With DFT (PBEsol), we obtain for W3Ge (No. 223) a B_0 of 284 GPa.

Calculations on La6P2SbAs3 (No. 8) with PET-OMat-S (machine-learned potential) yield a B_0 of 63 GPa.

With MACE-MPA-0 (machine-learned potential), we obtain for InCuFe2S4 (No. 121) a B_0 of 57 GPa.

Calculations on RbLiTiF6 (No. 149) with PET-MAD-S 1.6 (machine-learned potential) yield a B_0 of 30 GPa.

Calculations on 1T-platinum disulphide (No. 164) with rev-vdW-DF2 yield a B_0 of 52 GPa.

With r2SCAN meta-GGA, we obtain for SrScNi2Ga2 (No. 164) (on the lattice of SrScPt2Ga2) (remark: doubtful: a control may not isolate what it is meant to, or may not be quite as described) a B_0 of 52 GPa.

Calculations on Ta6Pt7 (No. 166) with r2SCAN meta-GGA yield a B_0 of 263 GPa.

With r2SCAN meta-GGA, we obtain for MgCuInTe3 (No. 8) a B_0 of 44 GPa.

With r2SCAN meta-GGA, we obtain for EuCo4P3 (No. 123) (on the lattice of EuCu4P3) a B_0 of 43 GPa.

With HSE06 hybrid DFT, we obtain for Zr2InTe4 (No. 10) a B_0 of 26 GPa.

Calculations on 1T-HfSe2 (P-3m1) with r2SCAN+D3(BJ) yield a B_0 of 35 GPa.

With MACE-MPA-0 (machine-learned potential), we obtain for MoGeO4 (P-421m) a B_0 of 198 GPa.

With DFT (PBEsol), we obtain for La3O (No. 182) (on the lattice of Y3O) a B_0 of 71 GPa.

Calculations on SrCu2SnSb2 (No. 164) with DFT-LDA yield a B_0 of 62 GPa.

Calculations on Nb11Ru (No. 71) with MACE-MPA-0 (machine-learned potential) yield a B_0 of 195 GPa.

With MACE-MPA-0 (machine-learned potential), we obtain for Co2PdSe4 (No. 1) (P1 order) a B_0 of 75 GPa.

Calculations on Sr2TiOsO6 (No. 225) with r2SCAN meta-GGA yield a B_0 of 200 GPa.

With DFT (PBEsol), we obtain for Ni2Al3 (No. 139) a B_0 of 150 GPa.

Calculations on TlLaIn2Cl6 (No. 146) with DFT (PBEsol) yield a B_0 of 14 GPa.

Calculations on CrPt4Ni3 (No. 139) with DFT (PBEsol) yield a B_0 of 251 GPa.

Calculations on Co7RhNi2 (P3m1) with SevenNet-l3i5 (machine-learned potential) yield a B_0 of 205 GPa.

Calculations on ZrCo7 (No. 187) with DFT (PBEsol) yield a B_0 of 205 GPa.

With SevenNet-l3i5 (machine-learned potential), we obtain for Zn2Pb5S5Se2 (Cm) a B_0 of 28 GPa.

Calculations on AuAg (No. 141) (started as I41/amd) with EAM (force field) yield a B_0 of 139 GPa.

With PET-OMAD-S (machine-learned potential), we obtain for Zr2MoC2 (No. 127) a B_0 of 224 GPa.

Calculations on Cs2Ba2PAs (No. 99) with HSE06 hybrid DFT yield a B_0 of 16 GPa.

With HSE06 hybrid DFT, we obtain for Mg2GdAu (No. 139) a B_0 of 62 GPa.

With DFT (PBEsol), we obtain for IrCo2CuGa4 (No. 166) a B_0 of 189 GPa.

With DFT (PBEsol), we obtain for TiPt2Al (No. 123) a B_0 of 212 GPa.

Calculations on PrNiGe (P63/mmc) with PET-OMat-S (machine-learned potential) (remark: doubtful: it relaxed to a cell whose proportions differ from the given one's by over 8%) yield a B_0 of 86 GPa.

Calculations on Ni4CuSe8 (No. 216) with PET-OMat-S (machine-learned potential) yield a B_0 of 58 GPa.

Calculations on La2Au6Al (No. 164) with MACE-MPA-0 (machine-learned potential) yield a B_0 of 81 GPa.